Calculated properties

Task: estimate the r2SCAN+rVV10 shifted to the HSE06 gap result for PuCa2TlCl8 (P2/m).
Answer: onset of direct absorption at 1 per μm 5.52 eV, calculated onset above band gap 2.28 eV, onset of direct absorption at 10 per μm 5.89 eV, direct absorption at 589 nm 0.00 per μm and efficiency of an ideal solar cell 0.5 μm thick by direct absorption 0.1 %

Task: estimate the r2SCAN+U result for MgCeRbBr6 (P-31c).
Answer: distance to the next valence band of its spin 0.00 eV and distance to the valence top of the other spin 1.45 eV

Q: What does r2SCAN+rVV10 give for Sb3SBr7 (Cm)?
A: The calculated least direct gap with spin-orbit coupling is 2.21 eV.

Q: What does r²SCAN give for BiY6Se3S2 (C2/m)?
A: The permittivity at 633 nm (ε1) is -2.6 and the permittivity at 633 nm (ε2) is 4.7.

Task: estimate the r2SCAN+SOC result for CaN3H13B2 (P2_1/c).
Answer: valence spin splitting 0.00 meV, valence spin splitting coefficient α 0.00 eV Å, conduction spin splitting 0.00 meV and conduction spin splitting coefficient α 0.00 eV Å

Q: What does r2SCAN+rVV10 give for C8H16Br4S4Sn (Cmcm)?
A: The elastic constant (C44) is 8.2 GPa, the elastic constant (C55) is 13.3 GPa and the elastic constant (C66) is 7.0 GPa.

Task: estimate the r²SCAN result for Al3Mg6Sr2 (P-62m).
Answer: states at the Fermi level 0.57 per eV per atom

Q: What does r2SCAN+rVV10 give for NbSeO5 (P1)?
A: The elastic constant (C44) is 55.3 GPa, the elastic constant (C55) is 47.3 GPa, the elastic constant (C66) is 14.0 GPa, the elastic constant (C14) is -2.6 GPa, the elastic constant (C15) is -3.4 GPa and the elastic constant (C16) is 8.7 GPa.